compound & space group & case & theory & result & experiment \\
\hline
hexagonal diamond Si & - & - & optB86b-vdW & electron effective mass 0.28 m_e & Si (phase not stated): electron mass = 0.19 m_e (lowest value of the anisotropic mass) \\
PdAuSn8 & C222 & +0.8% biaxial strain in the (010) plane & DFT (PBEsol) & volume 24.3 Å³/atom & - \\